amorphous silicon phosphorus oxide (Si0.75P0.25O2.125) was studied in r2SCAN+rVV10 (remark: a learned potential made the glass), where its minimum thermal conductivity at 300 K (Cahill-Pohl model) equals 0.97 W m-1 K-1, its Cahill-Pohl minimum thermal conductivity at high temperature equals 1.1 W m-1 K-1, its longitudinal acoustic velocity equals 5.29 km/s and its v_T equals 3.25 km/s.
Within r2SCAN+rVV10, amorphous Si71Y29 oxynitride with 39% N (remark: a learned potential made the glass; this method failed its lab check; its conductivities tend to be low) is found to have a thermal conductivity (Allen-Feldman, 300 K) of 0.829 W m-1 K-1 and a thermal diffusivity (300 K) of 0.404 mm²/s.
Within r2SCAN+rVV10, amorphous silicon aluminum titanium oxide (Si0.5Al0.25Ti0.25O1.875) (remark: a learned potential made the glass) is found to have a minimum thermal conductivity at 300 K (Cahill-Pohl model) of 1.1 W m-1 K-1, a Cahill-Pohl minimum thermal conductivity at high temperature of 1.2 W m-1 K-1, a longitudinal acoustic velocity of 5.77 km/s and a v_T of 3.36 km/s.
Within r2SCAN+rVV10, amorphous indium gallium zinc aluminum oxide (In0.67Ga0.14Zn0.11Al0.08O1.445) (remark: a learned potential made the glass) is found to have a specific heat capacity in the harmonic approximation at 100 K of 0.178 kJ/(kg K), a specific heat capacity in the harmonic approximation at 150 K of 0.258 kJ/(kg K), a specific heat capacity in the harmonic approximation at 200 K of 0.320 kJ/(kg K), a specific heat capacity in the harmonic approximation at 250 K of 0.365 kJ/(kg K), a specific heat capacity in the harmonic approximation at 300 K of 0.398 kJ/(kg K) and a specific heat capacity in the harmonic approximation at 400 K of 0.439 kJ/(kg K).
Within r2SCAN+rVV10, a-Si0.585N0.415:H (35 at.% H, 2.098 g/cm3) (remark: a learned potential made the glass) is found to have an isotropic pressure of 0.6 GPa.
Within r2SCAN+rVV10, amorphous indium magnesium oxide (In0.74Mg0.26O1.37) (remark: a learned potential made the glass; this method failed its lab check; its conductivities tend to be low) is found to have a thermal conductivity (Allen-Feldman, 300 K) of 0.808 W m-1 K-1 and a thermal diffusivity (300 K) of 0.319 mm²/s.
Within r2SCAN+rVV10, amorphous Si69Zr18Al13 oxynitride with 58% N (remark: a learned potential made the glass) is found to have an average Born effective charge of Al of 2.79 e, an average Born effective charge of N of -2.46 e, an average Born effective charge of O of -2.07 e, an average Born effective charge of Si of 3.32 e and an average Born effective charge of Zr of 4.48 e.
a-ITO (In:Sn = 77:23) was studied in r2SCAN+rVV10 (remark: a learned potential made the glass), where its specific heat capacity in the harmonic approximation at 100 K equals 0.163 kJ/(kg K), its specific heat capacity in the harmonic approximation at 150 K equals 0.236 kJ/(kg K), its specific heat capacity in the harmonic approximation at 200 K equals 0.292 kJ/(kg K), its specific heat capacity in the harmonic approximation at 250 K equals 0.333 kJ/(kg K), its specific heat capacity in the harmonic approximation at 300 K equals 0.362 kJ/(kg K) and its specific heat capacity in the harmonic approximation at 400 K equals 0.398 kJ/(kg K).